First-principles data

Q: What does RPBE//r²SCAN+rVV10 give for the etch step (*Si)2(*SiF)CF + F(g) → (*Si)(*SiF)CF2 + *Si• (F• breaking the C-Si back bond, from the C side; C in place of the reacting Si atom) on silicon (100)-(2×1) with a single fluorine on each dimer atom (1.18 nm² cell) (remark: not checked against measurements)?
A: The energy of the product relative to the separated reactants is -1.78 eV.

Q: What does LAK ΔSCF on r²SCAN geometries give for an O atom (of a hydroxyl; neighbours Zn at 1.93 Å (which has 4 O), Ga at 1.94 Å (6 O); H at 0.973 Å; 0.97 Å from the defect) at interstitial H (charge -1; as a hydroxyl; nearest metals Zn at 2.3 Å, Ga at 2.4 Å, Zn at 2.9 Å, Ga at 2.9 Å and Ga at 3.1 Å) in a-Ga-Zn-O (cation ratio Ga:Zn = 2:1) (remark: a learned potential made the glass; metals trap two of the electrons; includes a lasting rearrangement of the glass; without the cell's charged background, about 0.2 eV higher per unit of positive charge)?
A: The O 1s chemical shift in binding energy, referenced to the average of all O sites in the defect-free film is 0.79 eV.

Task: estimate the optB88-vdW//rev-vdW-DF2 result for the reaction Cu(P(CH3)3)(acac)* → Cu(CH3C(O)CHC(CH2)O)(P(CH3)3)* + H* on Al/Cu-terminated η2-CuAl(001) (axes b < c < a) (acac: acetylacetonate) (remark: the same calculation in rev-vdW-DF2 missed its lab check).
Answer: activation energy from the adsorbed reactant 0.57 eV and transition-state energy relative to the gas-phase reactant -2.91 eV

Q: What does RPBE//r²SCAN+rVV10 give for the reaction Hf* + 4 F* + 3 H2(g) → Hf vacancy + HfH3F(g) + 3 HF(g) at a top Hf atom (originally bonded to 6 F; already out on the surface, 6.3 Å from its lattice site) on fluorinated monoclinic HfO2(-111) surface at a F coverage of 18.3 nm⁻² (in a rebuilt form of the surface, 1.31 nm² cell) (remark: r2SCAN+rVV10 missed its lab check on which materials etch; the surface has many rebuilt forms, and lower ones may exist; the surface is metastable, as it has a lower form)?
A: The energy of the overall reaction per atom removed is 7.39 eV.

Q: What does DD-r²SCAN give for the Hf_Y-Ge_Y complex in C-type Y2O3 (in its lowest form at each charge) (remark: not checked against measurements)?
A: The Ω_rel for q = -2 with EF at the valence-band maximum is 4.2 Å3, the relaxation volume (charge state -2, electron reservoir at the CBM) is -5.2 Å3, the minimum dE_f/dε over defect orientations for biaxial tensile strain in the (001) plane, q = -2, EF at the VBM is -112 meV/%, the biaxial strain coefficient of the defect formation energy ((001) plane, tensile positive), highest value over all orientations, charge state -2, Fermi energy at the valence-band edge is 8 meV/%, the lowest slope of formation energy vs. tensile strain among defect orientations, uniaxial stress along [110], charge -2, Fermi level at the valence band maximum is -58 meV/% and the formation energy change per unit tensile strain under [110] uniaxial stress, highest value over orientations, q = -2, EF at the valence band maximum is 60 meV/%.

Task: estimate the HSE06 on r²SCAN geometries result for an O atom (bonded to 1 In and 2 Ga; 3.28 Å from the defect) at an O vacancy (charge 0; the missing O was bonded to 1 In and 2 Ga; nearest metals Ga at 1.6 Å, In at 1.7 Å, Ga at 2.8 Å, Ga at 3.2 Å and Ga at 3.6 Å) in In-Ga-Zn oxide (amorphous, 2:3:1 metal atomic ratio) (remark: such values missed their lab check; a learned potential made the glass; includes a lasting rearrangement of the glass).
Answer: electric quadrupole coupling constant C_Q of the O-17 nucleus 5.77 MHz

Q: What does r²SCAN ΔSCF give for a Ga atom (neighbours O at 1.83, 1.85 and 1.92 Å; H at 1.58 Å; nearest metal Ga at 2.94 Å; 1.58 Å from the defect) at an O vacancy holding one H (charge -1; as H on metal; the missing O was bonded to 1 Ga and 3 Zn; nearest metals Ga at 1.8 Å, Zn at 2.0 Å, Zn at 2.0 Å, Zn at 2.6 Å and In at 3.3 Å) in In-Ga-Zn oxide (amorphous, 1:3:6 metal atomic ratio) (remark: not checked against measurements; a learned potential made the glass; it may ionize in a larger cell; metals trap two of the electrons, and in HSE06 such forms are almost never as stable as charge +1; without the cell's charged background, about 0.2 eV higher per unit of positive charge)?
A: The Ga 2p chemical shift in binding energy, referenced to the average of all Ga sites in the defect-free film is 0.05 eV.

Task: estimate the DD-PBE0 on HSE06 geometries result for the Ge_Si-Ga_Si complex in low quartz (SiO2) (charge +1, spin 1, about C1 symmetry, nucleus: Ga with 4 O at 1.73 to 1.95 Å, part of the defect, 1.95 Å from the atom with the most spin) (remark: the isotropic part lacks core polarization).
Answer: gallium-69 contact hyperfine constant -67.8 MHz and dipolar hyperfine coupling T(⁶⁹Ga) (A∥ = A_iso + 2T) 1.07 MHz

Task: estimate the LAK on r²SCAN geometries result for an O atom (bonded to 2 Ga and 1 Zn; 3.28 Å from the defect) at an O vacancy holding one H (charge +1; as H on metal; the missing O was bonded to 1 Ga and 3 Zn; nearest metals Ga at 1.8 Å, Zn at 2.1 Å, Zn at 2.6 Å, Zn at 2.8 Å and Ga at 3.2 Å) in a-Ga-Zn-O (cation ratio Ga:Zn = 1:5) (remark: such values missed their lab check; a learned potential made the glass; the sign means little, as η is near 1).
Answer: electric quadrupole coupling constant C_Q of the O-17 nucleus -4.62 MHz

Task: estimate the r²SCAN result for an O atom (bonded to 1 Ga and 3 Zn at 1.88 to 2.04 Å) in a-Ga-Zn-O (cation ratio Ga:Zn = 1:2) (defect-free, quenched sample 4) (remark: such values missed their lab check; a learned potential made the glass).
Answer: electric quadrupole coupling constant C_Q of the O-17 nucleus -3.44 MHz and EFG asymmetry parameter η 0.30

Q: What does HSE06 ΔSCF on r²SCAN geometries give for an O atom (neighbours Zn at 1.93 Å (which has 4 O), Zn at 2.02 Å (4 O), Zn at 2.06 Å (4 O), In at 2.14 Å (5 O)) in amorphous In-Zn oxide (In:Zn = 2:1) (defect-free, quenched sample 8) (remark: not checked against measurements; a learned potential made the glass)?
A: The O 1s chemical shift in binding energy, referenced to the average of all O sites in the defect-free film is 0.45 eV.

Task: estimate the r²SCAN result for the point defect Zn_Ni in orthorhombic Ni2Si (space group Pnma) (the lowest of the inequivalent sites) (remark: not checked against measurements).
Answer: defect formation energy of dissolved Zn, chemical potentials fixed by bulk Zn and bulk Ni 1.20 eV

Q: What does ωB97M-V/SMD//B3LYP-D4 give for the aqueous cleavage of the Si-O bond of SiF3-OGa(OH)2(H2O) (a cluster model of a silicate of Ga) by acid hydrolysis with H3O⁺ (3 further explicit waters, etchant at 1 mol/L, associative path) (remark: this method missed its lab check; includes the metal's uptake of water; the metal may hold too few waters; forms with a further bridge, which can be much lower, were left out)?
A: The G(reactant complex) − G(separated reactants) at 25 °C is -17.3 kJ mol⁻¹, the Gibbs free energy of the first transition state (Si-O bond formation) relative to the separated reactants at 25 °C is 12.4 kJ mol⁻¹, the Gibbs free energy of the first intermediate (adduct) relative to the separated reactants at 25 °C is 2.6 kJ mol⁻¹, the ΔG(separated reactants → adduct Int2) at 25 °C is -12.4 kJ mol⁻¹, the ΔG(separated reactants → TS3) at 25 °C with 2 H transfers in TS3 is 13.9 kJ mol⁻¹ and the ΔG(INT3, adduct) vs. separated reactants at 25 °C is -7.7 kJ mol⁻¹.

Task: estimate the r²SCAN result for W on Hf's site next to a vacancy of O in monoclinic HfO2 (space group P21/c) (on the O site with 4 Hf neighbours at a mean 2.20 Å, net spin 2 μB at charge 0 and 3 μB at charge -1, in a metastable form at charge -1) (remark: such energies were too low in their lab check).
Answer: vertical excitation energy from the defect level to the CBM, initial charge state -1 0.97 eV

Q: What does r²SCAN-D4/SMD//B3LYP-D4 give for the cleavage of the Ge–O bond by H3PO4 in water for the Ge(OH)3-OSiH3 cluster model of oxidized SiGe (2 further explicit waters, etchant at 1 mol/L, a second alternative to the lowest path found, associative path) (remark: this method missed its lab check)?
A: The overall free-energy barrier ΔG‡ (25 °C, largest climb from the reactants or any earlier minimum) is 35.6 kJ mol⁻¹.

Task: estimate the TASK on r²SCAN geometries result for AlP (F-43m) with S on 3.12% of the P sites (7.6×10²⁰ cm⁻³) (periodic array of neutral dopants, at the undoped r2SCAN lattice, no spin-orbit coupling) (remark: the same calculation in HSE06 missed its lab check).
Answer: height of the Fermi level above the valence band top 2.838 eV, electron optical mass 0.402 m₀ and unscreened plasma frequency 1.62 eV

Q: What does r²SCAN give for an O atom (bonded to 3 Ga; 3.61 Å from the defect) at interstitial H (charge -1; as a hydroxyl; nearest metals Ga at 2.4 Å, Ga at 2.5 Å, Ga at 2.8 Å, Ga at 3.0 Å and Ga at 3.2 Å) in amorphous Ga-Zn oxide (Ga:Zn = 5:1) (remark: not checked against measurements; a learned potential made the glass; metals trap two of the electrons; includes a lasting rearrangement of the glass; without the cell's charged background, about 0.2 eV higher per unit of positive charge; with the core hole its sign may differ)?
A: The initial-state O 1s binding energy relative to the average for oxygen in the defect-free film is -0.21 eV and the initial-state O 1s core-level shift (CLS) from the same atom's binding energy in the pristine structure is -0.07 eV.

Q: What does r²SCAN-D4/SMD//B3LYP-D4 give for the aqueous cleavage of the Si-As bond of SiH2(OH)-AsH2 (a cluster model of arsenic-doped silicon) by HF2⁻ with NH4⁺ (3 further explicit waters, etchant at 1 mol/L, its parts already together, an alternative to the lowest path found, associative path) (remark: this method missed its lab check)?
A: The overall free-energy barrier ΔG‡ (25 °C, largest climb from the reactants or any earlier minimum) is 55.9 kJ mol⁻¹.

Task: estimate the GGA-PBEsol result for the Σ3 (111)[1-10] symmetric tilt CSL boundary in CsCl-type RhAl with Al substituted by Mo (one solute atom per 0.61 nm²) (remark: not checked against measurements).
Answer: E_seg,min (from a substitutional site in bulk RhAl, negative if bound) -0.33 eV

Task: estimate the r²SCAN molecular dynamics result for the recoil ejection of F from the surface of surface-fluorinated bixbyite In2O3(111), 3.4 bridging F nm⁻² (kick 50° from the outward normal at a random open azimuth to the F atom, which has 2 F-In bonds to the surface and is outermost, 1.78 nm² cell at 0 K, one trajectory after a recoil of 9.617 eV).
Answer: peak restoring force on F 2.26 eV/Å, height of the F atom above its initial position when the force peaks 1.01 Å, off-normal flight angle at the point of F escape 65 °, E_kin,∥(F) on clearing the surface 3.68 eV, slab kinetic energy at the moment of F escape 0.69 eV and max atomic displacement (slab atoms, at the time of F escape) 0.38 Å

Q: What does PBEsol + non-self-consistent spin-orbit coupling on rescaled r²SCAN geometries give for trigonal Pd2Al3 (space group P-3m1) (remark: not checked against measurements)?
A: The bulk ballistic conductance per unit area along [1-210] at room temperature is 0.555 ×10¹⁵ S/m².

Task: estimate the r²SCAN result for an O atom (bonded to 1 In and 2 Ga at 1.83 to 2.07 Å) in a-In-Ga-O (cation ratio In:Ga = 1:5) (defect-free, quenched sample 5) (remark: such values missed their lab check; a learned potential made the glass).
Answer: electric quadrupole coupling constant C_Q of the O-17 nucleus 5.49 MHz and EFG asymmetry parameter η 0.47

Q: What does HSE06 on r²SCAN geometries give for an O atom (bonded to 2 In and 2 Zn at 1.92 to 2.58 Å) in a-In-Zn-O (cation ratio In:Zn = 1:2) (defect-free, quenched sample 4) (remark: such values missed their lab check; a learned potential made the glass)?
A: The electric quadrupole coupling constant C_Q of the O-17 nucleus is 3.30 MHz.

Q: What does ωB97M-V/SMD//B3LYP-D4 give for the aqueous cleavage of the Si-Si bond of SiH2(SiH3)-SiH3 (a cluster model of silicon) by HF2⁻ (1 further explicit water, etchant at 1 mol/L, associative path) (remark: this method missed its lab check; with so few waters the barrier may be far off)?
A: The overall free-energy barrier ΔG‡ (25 °C, largest climb from the reactants or any earlier minimum) is 109.0 kJ mol⁻¹, the log₁₀(k_TST/s⁻¹) per bond (25 °C, [etchant] = 1 M) is -6.3 and the log k2 (Eyring, per bond, k2 in M⁻¹ s⁻¹, 25 °C, infinite dilution) is -6.3.